DFT results

| Formula | System | Theory | Remark | CTL (+1/0) referenced to the valence band edge, cell volume changed hydrostatically by -1.5% [eV] | (+1/0) charge transition level above the VBM at -2% biaxial strain in the (001) plane [eV] | Fermi level above EV at which the stable charge state changes between +1 and 0, at -1% strain under uniaxial stress along [110] [eV] | Fermi level above EV at which the stable charge state changes between +1 and 0, at +1% strain under uniaxial stress along [110] [eV] |
|---|---|---|---|---|---|---|---|
| GaSb (gallium antimonide) | Sb on the Ga site, most stable geometry for each charge state | DFT-HSE06 | not checked against measurements | 0.648 | 0.561 | 0.574 | 0.588 |